Computed values

Formula	Space group	Method	Average Bader volume per Na atom [Å³]	Average Bader volume per Pt atom [Å³]	Average Bader volume per Se atom [Å³]
monoclinic Na2PtSe3	C2/m, #12	DFT (r2SCAN)	9.6	18.0	31.9